[HSE06] InAsO4 (indium arsenate) (Cmcm, #63): magnetic moment = 0.0 μB per atom
[r2SCAN+rVV10] La5As4Br (I4/m, #87): magnetic moment = 0.0 μB per atom
[HSE06] CaMg3Si4O12 (C2, #5): magnetic moment = 0.0 μB per atom
[r2SCAN] ilmenite-type potassium metaantimonate: magnetic moment = 0.0 μB per atom
[r2SCAN+U] K2CrOF5 (Cmcm) (remark: the magnetic order is undecided): magnetic moment = 0.0 μB per atom
[r2SCANh] CuAlGeSe4 (I-4): magnetic moment = 0.0 μB per atom
[HSE06] holmium aluminate perovskite (remark: 4f moments left out): magnetic moment = 0.0 μB per atom
[PBEsol] intermetallic Co24Pt5 (I-43m, #217): magnetic moment = 1.4 μB per atom
[r2SCAN] potassium lead indium oxide (K2PbIn2O6) (C2/m, #12): magnetic moment = 0.0 μB per atom
[rev-vdW-DF2] InAsTe (Pnma, #62): magnetic moment = 0.0 μB per atom
[HSE06] Zn4OS3 (P-43m): magnetic moment = 0.0 μB per atom
[r2SCAN] Sc5AsSe4 (Immm, #71): magnetic moment = 0.0 μB per atom
[PBEsol] intermetallic Ba3In (P63/m, #176): magnetic moment = 0.0 μB per atom
[r2SCAN] Sc6Se2S (P21/c): magnetic moment = 0.0 μB per atom
[r2SCAN] D019 Fe3Ga: magnetic moment = 1.8 μB per atom
[r2SCAN+rVV10] cesium silver telluride (CsAgTe2) (C2/m, #12): magnetic moment = 0.0 μB per atom